First-principles data

[r2SCAN+rVV10] H-terminated Si0.5Ge0.5(100)-(2×1) (one H per dimer atom), band of the antisymmetric Mo-O stretch of O bonded to Mo (one mode per cell) at the reacting site after the step Si-H* + MoO2Cl2 → Si-MoO2Cl* + HCl, cell area 1.2 nm² (remark: one random arrangement of the alloy; the product may have lower forms): mean length of the bonds involved in the stretch = 1.690 Å, longitudinal Cartesian force constant between the bonded atoms = 48.1 eV/Å²